Calculated properties

formula, space group, case, functional, remark, result, experiment
trigonal Pb5SnS3Te3, "P3m1, #156", -, DFT-PBEsol, doubtful: the gap is so narrow that the bands may be inverted, CBM effective mass 0.12 m0, -
orthorhombic beryllium silicon nitride, "Pna21, #33", +1.5% isotropic strain within the (001) plane, rSCAN, -, computed bandgap 5.85 eV, -
Sc2Sb2Se3Te3, Pm, -, SG4, "doubtful: the cells may differ in a second way, such as a distortion that only some of them made, so their differences needn't come from the stated change", computed minimum direct band gap 0.447 eV, -
tetragonal CuAsN2, "I-42d, #122", -, DFT-PBEsol, without LO-TO splitting, highest phonon wavenumber at q = 0 (without LO–TO splitting) 704 cm^-1, -
tetragonal Ta8Ru, "I4/mmm, #139", "(100)-plane biaxial strain: +3%, cell clamped out of plane", DFT (r2SCAN), -, nearest-neighbor distance averaged over all atoms 2.864 Å; shortest Ta–X distance (X in the first shell) 2.847 Å; maximum first-shell bond length around tantalum 3.422 Å, -
cubic UV2, "Fd-3m, #227", -, DFT-PBEsol, -, D(E) averaged from about 0.2 eV below to about 0.2 eV above EF 1.942 states/eV per atom, -
cubic TiCu5, "F-43m, #216", -, PET-OMAD-S (machine-learned potential), -, formation energy -0.04 eV atom⁻¹, -
tetragonal MnPt3, "P4/mmm, #123", +2.4% isotropic strain within the (001) plane, DFT-PBEsol, -, D(E) averaged from about 0.4 eV below to about 0.4 eV above EF 0.910 states/eV per atom; maximum local spin moment 3.313 μ_B; mean in-plane stress (negative in compression) 6.930 GPa, "unstrained MnPt3 (Cu3Au type, Pm-3m): ordered moment = 3.6 μB (for Mn, 77 K, atomically ordered)"
tetragonal lead monosulfide, "I4/mmm, #139", -, hybrid DFT (HSE06), -, computed bandgap 0.86 eV, "PbS (NaCl type, Fm-3m): band gap = 0.42 eV"
rhombohedral Zr4N3, "R3m, #160", -1.6% isotropic strain within the (0001) plane, DFT-PBEsol, -, average volume per atom 13.2 Å^3/atom, -
orthorhombic C2Cl4N3P, "Cmcm, #63", under an applied pressure of 2 GPa, HSE06+D3(BJ), -, wavenumber of the lowest-lying optical phonon at the Brillouin zone centre (negative if imaginary) 41.02 cm^-1, -
tetragonal TaVMoGa4, "I-4m2, #119", -, LDA+SOC, "doubtful: the average over energy may be far from the value at the Fermi level itself, and can even change the other way", D(E) averaged from about 0.2 eV below to about 0.2 eV above EF 0.651 states/eV per atom, -